polar orthorhombic (space group No. 29, Pca2_1) Hf0.5Zr0.5O2 containing W on 6.25% of cation sites and compensating cation-site vacancies on 3.12% of cation sites, fully relaxed, single Zr15Hf14W2O64 SQS by r2SCAN meta-GGA (remark: not checked against measurements) => mean optical permittivity 4.96
Ru(CO)2_ads → Ru(CO)_ads + CO_ads step on the Ru/Si-terminated surface of CsCl-type RuSi(110) by RPBE//rev-vdW-DF2 (remark: this method puts whole depositions too far uphill) => reaction energy (each species adsorbed separately) 0.29 eV